First-principles data

According to r2SCAN + SOC, Fe6CoIr (Cmmm) has an orbital moment per Ir atom (M ∥ c) of 0.071 μB, a μ_orb of Co (spins ∥ b) of 0.069 μB and a μ_orb of Ir (spins ∥ b) of 0.070 μB.
At the r2SCAN + SOC level, Ni6RhCu (Fmmm) shows a μ_orb of Rh (spins ∥ b) of 0.065 μB, a μ_orb of Cu (spins ∥ b) of 0.004 μB, an orbital magnetic moment of rhodium with spins along the a axis of 0.060 μB and an orbital magnetic moment of copper with spins along the a axis of 0.005 μB.
At the r2SCAN + SOC level, Y2FeCoSi2 (P-4m2) shows an orbital moment per Fe atom (M ∥ c) of 0.031 μB, an orbital moment per Co atom (M ∥ c) of 0.048 μB, an orbital magnetic moment of iron with spins along the a axis of 0.042 μB and an orbital magnetic moment of cobalt with spins along the a axis of 0.041 μB.
According to r2SCAN + SOC, FeCuAl2 (P4/mmm) has an orbital moment per Fe atom (M ∥ c) of 0.041 μB and an orbital magnetic moment of iron with spins along the a axis of 0.044 μB.
According to r2SCAN + SOC, VFe4Ga (C2/m) has a mL(V) with the spin axis along [1 0 −0.21] of -0.023 μB.
At the r2SCAN + SOC level, MnIr6In5 (Cmmm) shows a μ_orb of Mn (spins ∥ b) of 0.042 μB and an orbital magnetic moment of manganese with spins along the a axis of 0.045 μB.
According to r2SCAN + SOC, MnCu5Au2 (I4/mmm) has an orbital moment per Mn atom (M ∥ c) of 0.015 μB and an orbital magnetic moment of manganese with spins along the a axis of 0.003 μB.
According to r2SCAN + SOC, VNi3Pt (Cm) has a mL(V) with the spin axis along [0.96 0 1] of -0.008 μB and a mL(Pt) with the spin axis along [0.96 0 1] of 0.044 μB.
According to r2SCAN + SOC, BaMnO2Br (Cmcm) has a μ_orb of Mn (spins ∥ b) of -0.016 μB and an orbital magnetic moment of manganese with spins along the a axis of -0.001 μB.
According to r2SCAN + SOC, zircon GdVO4 has an orbital moment per Gd atom (M ∥ c) of 0.014 μB and an orbital magnetic moment of gadolinium with spins along the a axis of 0.014 μB.
According to r2SCAN + SOC, V2NiPd8 (C2/m) has a mL(V) with the spin axis along [−0.24 0 1] of 0.025 μB, a mL(Ni) with the spin axis along [−0.24 0 1] of 0.066 μB, a mL(V) with the spin axis along [0.62 0 1] of 0.014 μB and a mL(Ni) with the spin axis along [0.62 0 1] of 0.082 μB.
According to r2SCAN + SOC, MnFe2Ir (I4/mmm) has an orbital moment per Fe atom (M ∥ c) of 0.075 μB, an orbital magnetic moment of iron with spins along the a axis of 0.084 μB and an orbital magnetic moment of iridium with spins along the a axis of 0.066 μB.
At the r2SCAN + SOC level, Cr3MnAl2 (P4mm) shows an orbital moment per Mn atom (M ∥ c) of 0.012 μB and an orbital magnetic moment of manganese with spins along the a axis of 0.011 μB.
According to r2SCAN + SOC, MgFeCo2C (C2/m) has a mL(Fe) with the spin axis along [0.16 0 1] of 0.076 μB, a mL(Co) with the spin axis along [0.16 0 1] of 0.054 μB, a mL(Fe) with the spin axis along [1 0 −0.24] of 0.043 μB and a mL(Co) with the spin axis along [1 0 −0.24] of 0.061 μB.
According to r2SCAN + SOC, TiMnIr6 (P4/mmm) has an orbital moment per Mn atom (M ∥ c) of 0.069 μB.
According to r2SCAN + SOC, Mg2CoGa (P63/mmc) has a mL(Co) with the spin axis along [0.12 0.25 1] of 0.095 μB and a mL(Co) with the spin axis along [0.50 1 −0.04] of 0.073 μB.